{"compound": "a-InGaZnO4 cooled at a rate of 270 × 10¹² K/s", "system": "O atom (bonded to 1 In, 1 Ga and 1 Zn; 3.47 Å from the defect) at interstitial H (charge +1; as a hydroxyl; nearest metals Ga at 2.3 Å, Zn at 2.5 Å, Zn at 2.6 Å, Ga at 2.6 Å and Zn at 2.8 Å)", "method": "DFT (r2SCAN)", "remark": "such values missed their lab check; a learned potential made the glass; includes a lasting rearrangement of the glass", "¹⁷O NMR quadrupolar coupling parameter C_Q [MHz]": 4.34, "EFG asymmetry parameter η": 0.52}
{"compound": "amorphous oxide of Ga and Zn in the atomic ratio 1:2", "system": "O atom (bonded to 2 Ga and 2 Zn at 1.85 to 2.17 Å), quenched structure 2, no defects", "method": "LAK on r2SCAN geometries", "remark": "such values missed their lab check; a learned potential made the glass", "¹⁷O NMR quadrupolar coupling parameter C_Q [MHz]": -2.61}
{"compound": "amorphous oxide of In and Zn in the atomic ratio 2:1", "system": "O atom (bonded to 1 In and 3 Zn; to 2 In and 3 Zn without the defect; 3.25 Å from the defect) at an O vacancy (charge +2; the missing O was bonded to 1 In and 3 Zn; nearest metals Zn at 2.0 Å, Zn at 2.0 Å, Zn at 2.3 Å, In at 2.7 Å and In at 3.3 Å)", "method": "LAK on r2SCAN geometries", "remark": "such values missed their lab check; a learned potential made the glass", "¹⁷O NMR quadrupolar coupling parameter C_Q [MHz]": -0.88}
{"compound": "amorphous In-Zn oxide (In:Zn = 1:1)", "system": "O atom (bonded to 3 In and 1 Zn; 2.82 Å from the defect) at an O vacancy (charge +2; the missing O was bonded to 2 In and 1 Zn; nearest metals In at 2.1 Å, Zn at 2.2 Å, In at 2.3 Å, Zn at 2.9 Å and In at 2.9 Å)", "method": "HSE06 on r2SCAN geometries", "remark": "such values missed their lab check; a learned potential made the glass", "¹⁷O NMR quadrupolar coupling parameter C_Q [MHz]": -2.40}
{"compound": "amorphous In-Ga-Zn oxide (In:Ga:Zn = 2:1:1)", "system": "O atom (bonded to 3 In and 1 Ga at 2.05 to 2.31 Å), defect-free, quenched sample 1", "method": "r2SCAN with semicore states", "remark": "such values missed their lab check; a learned potential made the glass", "¹⁷O NMR quadrupolar coupling parameter C_Q [MHz]": -2.63}
{"compound": "amorphous oxide of In and Ga in the atomic ratio 1:1", "system": "O atom (bonded to 3 In and 1 Ga; 2.64 Å from the defect) at interstitial H (charge -1; as a hydroxyl; nearest metals Ga at 2.3 Å, In at 2.5 Å, In at 2.7 Å, In at 2.7 Å and In at 2.9 Å)", "method": "LAK on r2SCAN geometries", "remark": "such values missed their lab check; a learned potential made the glass; metals trap two of the electrons, and in HSE06 such forms are almost never as stable as charge +1", "¹⁷O NMR quadrupolar coupling parameter C_Q [MHz]": -2.77}
{"compound": "non-crystalline In–Ga–Zn oxide with [In]:[Ga]:[Zn] = 4:1:1", "system": "O atom (bonded to 2 In, 1 Ga and 1 Zn at 1.89 to 2.37 Å), quenched structure 2, no defects", "method": "r2SCAN with semicore states", "remark": "such values missed their lab check; a learned potential made the glass", "¹⁷O NMR quadrupolar coupling parameter C_Q [MHz]": 1.00}
{"compound": "amorphous In-Ga-Zn oxide (In:Ga:Zn = 4:2:3)", "system": "O atom (bonded to 2 In and 1 Ga; 1.86 Å from the defect) at interstitial H (charge -1; as a hydroxyl; nearest metals In at 2.4 Å, In at 2.5 Å, Ga at 2.9 Å, Ga at 2.9 Å and In at 3.1 Å)", "method": "HSE06 on r2SCAN geometries", "remark": "such values missed their lab check; a learned potential made the glass; it may ionize in a larger cell; metals trap two of the electrons, and in HSE06 such forms are almost never as stable as charge +1; includes a lasting rearrangement of the glass", "¹⁷O NMR quadrupolar coupling parameter C_Q [MHz]": 3.74}
{"compound": "non-crystalline In–Ga–Zn oxide with [In]:[Ga]:[Zn] = 1:2:1", "system": "O atom (bonded to 1 In, 2 Ga and 1 Zn; 2.98 Å from the defect) at interstitial H (charge -1; as a hydroxyl; nearest metals Zn at 2.3 Å, Zn at 2.4 Å, Ga at 2.5 Å, In at 2.7 Å and In at 3.0 Å)", "method": "LAK on r2SCAN geometries", "remark": "such values missed their lab check; a learned potential made the glass; metals trap two of the electrons, and in HSE06 such forms are almost never as stable as charge +1", "¹⁷O NMR quadrupolar coupling parameter C_Q [MHz]": 3.65}
{"compound": "non-crystalline In–Ga–Zn oxide with [In]:[Ga]:[Zn] = 3:1:1", "system": "O atom (bonded to 3 In and 1 Zn; 3.69 Å from the defect) at an O vacancy holding one H (charge -1; as H on metal; the missing O was bonded to 2 In and 1 Zn; nearest metals In at 1.6 Å, In at 2.1 Å, In at 2.2 Å, Zn at 2.6 Å and Zn at 3.1 Å)", "method": "HSE06 on r2SCAN geometries", "remark": "such values missed their lab check; a learned potential made the glass; it may ionize in a larger cell; metals trap two of the electrons, and in HSE06 such forms are almost never as stable as charge +1", "¹⁷O NMR quadrupolar coupling parameter C_Q [MHz]": 3.22}
{"compound": "non-crystalline In–Ga–Zn oxide with [In]:[Ga]:[Zn] = 10:1:1", "system": "O atom (bonded to 4 In; 3.97 Å from the defect) at interstitial H (charge -1; as a hydroxyl; nearest metals In at 2.6 Å, In at 2.6 Å, In at 2.8 Å, In at 2.9 Å and In at 3.0 Å)", "method": "LAK on r2SCAN geometries", "remark": "such values missed their lab check; a learned potential made the glass; it may ionize in a larger cell; metals trap two of the electrons, and in HSE06 such forms are almost never as stable as charge +1; includes a lasting rearrangement of the glass", "¹⁷O NMR quadrupolar coupling parameter C_Q [MHz]": 1.98}
{"compound": "amorphous In-Ga-Zn oxide (In:Ga:Zn = 1:3:2)", "system": "O atom (bonded to 2 In, 1 Ga and 1 Zn at 1.94 to 2.25 Å), defect-free, quenched sample 1", "method": "HSE06 on r2SCAN geometries", "remark": "such values missed their lab check; a learned potential made the glass", "¹⁷O NMR quadrupolar coupling parameter C_Q [MHz]": 2.52}